DFT results

compound	space group	functional	bulk modulus [GPa]
CaBa₂B₂O₆	R3̄m	DFT-PBEsol	88
Cs2PdF3Cl	Amm2	PET-MAD-S 1.6 (machine-learned potential)	19
Ca₂MgNBi	P4/mmm	DFT-r2SCAN	65
cesium actinium sulfide (CsAcS₂)	P6₃/mmc	DFT-PBEsol	37